GGA-PBEsol gives neutral S<sub>i</sub> in Ga<sub>2</sub>STe<sub>2</sub> in Imm2 (35-atom simulation cell, with respect to the elemental phases) a formation energy of 0.90 eV.
r2SCAN+SOC gives a neutral Ca-on-Ag antisite (site 1 of 3) in CaAg6Al6 in C2/m (26-atom cell, from the pure elements) (remark: doubtful: it includes the strain energy of another functional's geometry) a formation energy of -1.05 eV.
HSE gives neutral v<sub>Nb</sub> in NbVRu<sub>2</sub> in P4/mmm (32-atom simulation cell, with respect to the elemental phases) (remark: doubtful: it includes the strain energy of another functional's geometry) a formation energy of 2.67 eV.
GGA-PBEsol predicts that neutral H<sub>i</sub> in RbAg<sub>3</sub>Te<sub>2</sub> in P-3m1 (36-atom simulation cell, with respect to the elemental phases) has a formation energy of 1.12 eV.
r²SCAN gives neutral V<sub>Pt</sub> (4-fold site) in RbPt<sub>2</sub>Se<sub>3</sub> in R-3m (24-atom simulation cell, with respect to the elemental phases) a formation energy of 1.96 eV.
vdW-DF3-opt2 predicts that neutral V<sub>La</sub> (site 1 of 2) in La<sub>8</sub>Sb<sub>5</sub>Te in I-4 (28-atom simulation cell, with respect to the elemental phases) (remark: doubtful: it includes the strain energy of another functional's geometry) has a formation energy of 1.80 eV.
SevenNet-l3i5 (machine-learned potential) gives a neutral N vacancy in Zr6NO2 in Pnnm (36-atom cell, from the pure elements) a formation energy of 3.25 eV.
HSE gives neutral V<sub>Ge</sub> in Sr<sub>2</sub>Pd<sub>3</sub>Ge in R-3m (24-atom simulation cell, with respect to the elemental phases) (remark: doubtful: it includes the strain energy of another functional's geometry) a formation energy of 2.31 eV.
PET-OMAD-S (machine-learned potential) gives neutral V<sub>Lu</sub> (11-fold site) in Lu<sub>4</sub>B<sub>3</sub>C<sub>4</sub> in P2/m (44-atom simulation cell, with respect to the elemental phases) a formation energy of 5.64 eV.
r²SCAN predicts that a neutral Sn-on-Si antisite (site 8 of 8) in Sn3GeSi8 in P3m1 (48-atom cell, from the pure elements) has a formation energy of 0.65 eV.
SOGGA predicts that neutral Rh<sub>Mn</sub> in MgMn<sub>2</sub>Rh<sub>3</sub> in P4/mmm (24-atom simulation cell, with respect to the elemental phases) (remark: doubtful: it includes the strain energy of another functional's geometry) has a formation energy of 0.99 eV.
PET-OMat-S (machine-learned potential) gives neutral V<sub>Rh</sub> in RhHg<sub>2</sub> in P4/mmm (24-atom host supercell, Rh-rich regime) a formation energy of 0.56 eV.
HSE gives neutral P<sub>Ta</sub> (site 1 of 3) in Ta<sub>3</sub>Nb<sub>3</sub>AsP<sub>5</sub> in Cm (36-atom simulation cell, with respect to the elemental phases) (remark: doubtful: it includes the strain energy of another functional's geometry) a formation energy of 4.72 eV.
r2SCAN+SOC gives neutral V<sub>Sc</sub> (13-fold site) in Sc<sub>6</sub>PtSn<sub>2</sub> in P31m (27-atom simulation cell, with respect to the elemental phases) (remark: doubtful: it includes the strain energy of another functional's geometry) a formation energy of 1.82 eV.
LDA gives neutral V<sub>Ag</sub> in Ag<sub>3</sub>PO<sub>4</sub> in R3c (32-atom simulation cell, with respect to the elemental phases) (remark: doubtful: it includes the strain energy of another functional's geometry) a formation energy of 0.56 eV.
LDA gives neutral H<sub>i</sub> in Mg<sub>3</sub>MoO<sub>6</sub> in R-3 (40-atom simulation cell, with respect to the elemental phases) (remark: doubtful: it includes the strain energy of another functional's geometry) a formation energy of 0.20 eV.
SevenNet-l3i5+D3(BJ) (machine-learned potential) predicts that neutral V<sub>As</sub> (site 3 of 4) in Ga<sub>2</sub>AlAs<sub>3</sub> in R3 (48-atom simulation cell, with respect to the elemental phases) has a formation energy of 2.73 eV.
r²SCAN gives neutral H<sub>i</sub> in ordered Zr<sub>0.25</sub>Ti<sub>0.75</sub>Fe in P4/mmm (32-atom simulation cell, with respect to the elemental phases) (remark: doubtful) a formation energy of -0.13 eV.
GGA-PBEsol predicts that neutral V<sub>O</sub> (next to 3 Pt) in a sheet of MnPt<sub>3</sub>O<sub>8</sub> (36-atom simulation cell, with respect to the elemental phases) (remark: not the ground state) has a formation energy of 1.97 eV.
PET-OMAD-S (machine-learned potential) predicts that neutral V<sub>Hf</sub> (next to 2 C and 4 N) in ordered Hf<sub>1.5</sub>Zr<sub>0.5</sub>CN in C2/m (32-atom simulation cell, with respect to the elemental phases) has a formation energy of 5.05 eV.
PET-OMAD-S (machine-learned potential) predicts that neutral V<sub>Cu</sub> (site 2 of 2) in Ti<sub>2</sub>RhPtCu<sub>2</sub>Al<sub>2</sub> in P-4m2 (32-atom simulation cell, with respect to the elemental phases) has a formation energy of 0.40 eV.
HSE predicts that neutral V<sub>Y</sub> (site 3 of 3) in ordered Y<sub>3</sub>Ta<sub>0.5</sub>Nb<sub>0.5</sub>O<sub>7</sub> in C2/m (44-atom simulation cell, with respect to the elemental phases) has a formation energy of 13.91 eV.
AM05 predicts that neutral V<sub>Te</sub> (site 4 of 5) in Cd<sub>7</sub>S<sub>2</sub>Te<sub>5</sub> in R3m (42-atom simulation cell, with respect to the elemental phases) (remark: doubtful: it includes the strain energy of another functional's geometry) has a formation energy of 2.63 eV.
GGA-PBEsol predicts that neutral V<sub>Ga</sub> in Sr<sub>3</sub>Ga<sub>2</sub>As<sub>4</sub> in C2/c (36-atom simulation cell, with respect to the elemental phases) has a formation energy of 2.74 eV.